DFT results

Si(100)-(2×1) with one OH and one H on each dimer, all OH on the same side of the dimer row, etch step (*Si)2(*SiH)Si(OH) + HF(g) + HF(g) → (*Si)(*SiH)SiF(OH) + *SiH + HF(g) (HF breaking the Si-Si back bond, with a second HF as the proton's relay), 1.18 nm^2 surface supercell / transition-state theory on r2SCAN+rVV10 (remark: this method missed its lab check on barriers) / log10 of the rate constant of crossing the barrier in s⁻¹ (from the adsorbed state, 25 °C) -11.6 / log10 of the rate constant of crossing the barrier in s⁻¹ (from the adsorbed state, 250 °C) -0.9 / log10 of the rate constant of crossing the barrier in s⁻¹ (from the adsorbed state, 600 °C) 5.0
α-cristobalite SiO2(101) at a hydroxyl coverage of 4.9 nm⁻² (one OH per silanol Si), reaction O-H* + SiH3(NSi2H6) → O-SiH2(NSi2H6)* + H2 (first ligand exchange), slab area 1.63 nm² per cell / transition-state theory on HSE06-D3(BJ)//r2SCAN+rVV10 with a ωB97M-V cluster correction (remark: r2SCAN+rVV10 missed its lab check on barriers) / log10 of the rate constant of crossing the barrier in s⁻¹ (from the adsorbed state, 300 °C) -1.8 / log10 of the rate constant of crossing the barrier in s⁻¹ (from the adsorbed state, 400 °C) 0.1